Simulation summary

## bare Cu(100), ordered monolayer of the thiol C12H23F3S (R-SH → RS* + ½ H2, R = 12,12,12-trifluorododecyl), 3.94 molecules per nm², 1 per cell
BEEF-vdW on rev-vdW-DF2 geometries results
remark: not checked against measurements
substrate work function before coating: 4.73 eV